Computed values

## Sc3Ni4P4 (Immm)
r2SCAN meta-GGA results
formation enthalpy: -1.2 eV/atom

## Y4GaTe3 (Cmmm)
r2SCAN+rVV10 results
ρλ along the worst axis: 30.0 ×10⁻¹⁶ Ω m²

## AgAu3S2 (R-3m)
r2SCAN+rVV10 results
Ag 4d electron count per atom (filled states): 9.8
mean energy of the filled silver 4d states measured from the valence band edge: -3.38 eV
Au 5d electron count per atom (filled states): 9.6
mean energy of the filled gold 5d states measured from the valence band edge: -3.10 eV
S 3p electron count per atom (filled states): 4.7
mean energy of the filled sulfur 3p states measured from the valence band edge: -3.85 eV

## Ba2CaSi2O6 (R-3m)
r2SCAN meta-GGA results
effective hole mass parallel to the ab plane: 2.4 m0
c-axis hole mass mh,c: 0.70 m0

## Zr5Si (Cmmm)
r2SCAN meta-GGA results
elastic tensor component C11: 128 GPa
elastic tensor component C12: 85.3 GPa
elastic tensor component C13: 101 GPa
elastic tensor component C22: 122 GPa
elastic tensor component C23: 85.6 GPa
elastic tensor component C33: 133 GPa

## Mg4Ag5 (P63/mcm)
r2SCAN meta-GGA results
Ag 4d electron count per atom (filled states): 9.9
silver 4d band centre (filled states only, Fermi level at zero): -5.19 eV

## Ti3GeN (Cmcm)
r2SCAN meta-GGA results
elastic tensor component C11: 278 GPa
elastic tensor component C12: 139 GPa
elastic tensor component C13: 127 GPa
elastic tensor component C22: 237 GPa
elastic tensor component C23: 115 GPa
elastic tensor component C33: 360 GPa

## MgTa3S6 (P6322)
r2SCAN meta-GGA results
ρλ along the worst axis: 77.8 ×10⁻¹⁶ Ω m²

## BaMn2O4 (P21/m)
HSE06 hybrid DFT results
size of the largest magnetic moment inside any manganese atomic sphere: 3.33 Bohr magnetons

## BaPdIn2Ge (I4mm)
r2SCAN meta-GGA results
mean atomic volume: 25 Å^3/atom

## Pd6CuGa2 (P42/mnm)
r2SCAN meta-GGA results
bulk modulus: 176 GPa

## Cu3MnS4 (Pmn21)
HSE06 hybrid DFT results
calculated band gap Eg: 0.0 eV

## YHf2Zn6 (P6/mmm)
r2SCAN meta-GGA results
Re εr at 633 nm wavelength: -4.5
imaginary relative permittivity (2nk) at 633 nm: 15

## RbLi4Cu3F12 (Im-3)
r2SCAN meta-GGA results
principal component of the electric field gradient at the rubidium site: 0.00 ×10²¹ V/m²
principal component of the electric field gradient at the lithium site: 0.08 ×10²¹ V/m²
asymmetry parameter of the electric field gradient at Li: 0.00
absolute value of eQV_zz/h at the lithium nucleus: 0.073 MHz
highest-frequency Li NQR line: 0.036 MHz
principal component of the electric field gradient at the copper site: -17.4 ×10²¹ V/m²

## La2Ni12P7 (P-6)
r2SCAN meta-GGA results
Re εr at 633 nm wavelength: -1.0
imaginary relative permittivity (2nk) at 633 nm: 14

## ScRh2Cu (P4/mmm)
r2SCAN meta-GGA results
Sc 3d partial density of states at the Fermi level per eV per Sc atom: 0.37
Rh 4d partial density of states at the Fermi level per eV per Rh atom: 1.29
Cu 3d partial density of states at the Fermi level per eV per Cu atom: 0.43